With DFT-r2SCAN, we obtain for a sheet of InGaS2 (+3% biaxial strain in its plane) (remark: doubtful) an electron affinity (EA) of 4.8 eV.
With DFT-r2SCAN, we obtain for a sheet of Cr2I2ClBr3 (remark: doubtful) an electron affinity (EA) of 5.0 eV.
With DFT-PBEsol, we obtain for a sheet of cadmium iodide (both in-plane lattice constants changed by -3%) an electron affinity (EA) of 3.8 eV.
With DFT-PBE, we obtain for a sheet of hafnium disulfide an electron affinity (EA) of 5.1 eV.